Hf6C5 (space group R-3m), neutral Hf interstitial, 33-atom cell by r2SCAN+SOC -> density of states within about 0.4 eV of the Fermi energy 0.411 states/eV per atom
Cu2Ni5Co3 (space group P3m1, no. 156) by HSE (remark: doubtful: the cell isn't fully relaxed) -> density of states within about 0.4 eV of the Fermi energy 0.401 states/eV per atom, degree of spin polarisation around EF -44.48 %, largest atomic spin magnetic moment 2.140 μB
SrPd2Bi2 (space group P-1), Ge substituting for Bi (5-fold site), 1 in 12 by GGA-PBEsol -> density of states within about 0.4 eV of the Fermi energy 0.470 states/eV per atom
chalcopyrite CuBSe2 (space group I-42d, no. 122), substitutional Zr impurity at the Cu site (ZrCu), 1 in 8 by HSE (remark: doubtful: the moment doesn't fit the electron count, so bands are partly filled on this k-mesh) -> calculated widest DOS gap near the Fermi level EF 1.239 eV, calculated highest occupied to lowest unoccupied eigenvalue gap 0.000 eV, M_tot per cell 1.25 μB, largest atomic spin magnetic moment 0.742 μB
Bi2SrO6 (space group P-31m, no. 162) by GW (G0W0 from r2SCAN) -> calculated widest DOS gap near the Fermi level EF 3.144 eV, calculated highest occupied to lowest unoccupied eigenvalue gap 3.144 eV; vs observed: optical gap = 1.93 eV (diffuse reflectance)
B8 AlP, neutral interstitial P (P_i), 48-atom cell by v2-sregTM -> density of states within about 0.4 eV of the Fermi energy 0.126 states/eV per atom
Ni2GaO4 (space group I41/amd), Al substituting for Ga, 1 in 4 by HSE (remark: doubtful: it includes the strain energy of another functional's geometry) -> energy of substitution -2.71 eV
Y2NBi(100) surface (space group P4/nmm, no. 129), 9.0 Å film by HSE (remark: doubtful: it includes the strain energy of another functional's geometry) -> γ_surf 1.05 J/m^2
In2Cu9Ti (space group C2/m, no. 12), neutral Cu antisite on the In site (CuIn), 36-atom cell by r²SCAN -> density of states within about 0.4 eV of the Fermi energy 0.508 states/eV per atom
In3NAsSb (space group Imm2, no. 44), substitutional P impurity at the N site (PN), 1 in 5 by r2SCAN+SOC -> density of states within about 0.4 eV of the Fermi energy 0.144 states/eV per atom
BiAu(10-10) surface (space group P63/mmc, no. 194), 15.9 Å film by HSE (remark: doubtful: it includes the strain energy of another functional's geometry) -> γ_surf 0.42 J/m^2
Al2Cu3Ti(10-10) surface (space group P63/mmc, no. 194), 7.1 Å film by EAM (force field) -> γ_surf 1.43 J/m^2
In4MnMgS8 (space group R3m, no. 160) by GGA-PBEsol -> unit-cell parameter a 7.605 angstrom, unit-cell edge length c 18.35 angstrom, density 4.308 g cm⁻³, mean nearest-neighbour (NN) spacing 2.499 angstrom, average distance from S to its 4 nearest neighbors 2.562 angstrom
AlAu4ScMg2 (space group R-3m, no. 166), neutral Sc antisite on the Mg site (ScMg), 32-atom cell, from the pure elements by HSE (remark: doubtful: it includes the strain energy of another functional's geometry) -> formation energy -0.60 eV
MnRh5In4 (space group P4/mmm), (110) surface, 8.9 Å film by optB88-vdW (remark: doubtful: it includes the strain energy of another functional's geometry) -> γ_surf 1.31 J/m^2
AlAuTi (space group F-43m, no. 216) by EV93 -> birefringence (ne − no) 0.000
In2Te (space group P-3m1), (0001) surface, 22.1 Å film by WC -> density of states within about 0.2 eV of the Fermi energy 0.323 states/eV per atom
delafossite CoPdO2, substitutional Si impurity at the O site (SiO), 1 in 14 by PBEsol+DMFT -> largest long-lived d-shell local moment in the paramagnetic state 0.722 μB, largest instantaneous d-electron local moment 1.560 μB
ZrHf2Ba2O8 (space group C2/m, no. 12) by OFR2 -> enthalpy of mixing ΔH_mix from the C2/m end members Ba2Hf3O8 and Ba2Zr3O8 4.331 meV atom⁻¹
CuAgLa2(110) surface (space group P4/mmm, no. 123), 10.5 Å film by WC -> calculated energy gap 0.00 eV
ZnMo2O4 (space group P-1, no. 2), neutral Zn monovacancy (VZn), 42-atom cell by BEEF-vdW -> density of states within about 0.4 eV of the Fermi energy 0.345 states/eV per atom
NiPd3Se4 (space group P42/m, no. 84), neutral Se monovacancy (VSe), 32-atom cell, from the pure elements by SevenNet-l3i5 (machine-learned potential) -> formation energy 1.98 eV
Al4Mo2Sc (space group I4/mmm, no. 139), neutral Mo monovacancy (VMo), 28-atom cell, from the pure elements by vdW-DF (remark: doubtful: it includes the strain energy of another functional's geometry) -> formation energy 1.47 eV
WRuO5 (space group Amm2, no. 38) by PET-MAD-S 1.6 (machine-learned potential) -> bulk elastic modulus 196 GPa